Calculated properties

Zr3Al2N in P4132
functional: DFT-r2SCAN
density: 5.64 g/cm³
energy above competing phases: 55 meV/atom
cohesive energy: 5.81 eV/atom
states at Fermi level: 0.45 per eV per atom

AgBi8Ga16S31 in P1
functional: DFT-r2SCAN
remark: the magnetic order is undecided
largest atomic moment: 0.20 μB
magnetisation: 0.01 T